Calculated properties

Task: estimate the r2SCAN result for the H interstitial paired with an O self-interstitial in alpha-quartz SiO<sub>2</sub> in P3<sub>2</sub>21, No. 154 (charge -1, atom: O with 2 Si at 1.58 to 1.72 Å, part of the defect).
Answer: Bader charge of O (ground state) -1.60 e and change in the Bader charge of O (from the perfect crystal) 0.02 e

Q: What does r2SCAN give for a Hf self-interstitial in monoclinic HfO<sub>2</sub> (charge 0, atom: O with 4 Hf at 2.08 to 2.30 Å, 3.2 Å from the defect)?
A: The Bader charge of O (ground state) is -1.36 e and the change in the Bader charge of O (from the perfect crystal) is -0.01 e.

Task: estimate the r2SCAN result for Sn on the Ga site paired with an O self-interstitial in InGaZnO<sub>4</sub> in P2/m, No. 10 (Ga and Zn ordered in rows, charge -1, atom: O with 2 Zn at 1.87 to 1.88 Å, 1 Sn at 1.93 Å and 1 O at 2.44 Å, part of the defect).
Answer: Bader charge of O (ground state) -1.25 e

Q: What does r2SCAN on r2SCAN+rVV10 geometries give for a surface O atom (bonded to H and 2 Al; donating an H bond to O; 2.5 Å below the adsorbate-free surface's top heavy atom) beside intact adsorbed GeCl4 on amorphous Al<sub>2</sub>O<sub>3</sub> with 7.2 OH groups/nm² (adsorbed at an areal density of 0.90/nm²) (remark: one small patch, and a learned potential made the glass; the surface is metastable, as it has a lower form; a bond of the surface opens)?
A: The Bader charge of O (ground state) is -1.57 e and the Bader charge of O (with the core hole, counting its charge) is -0.91 e.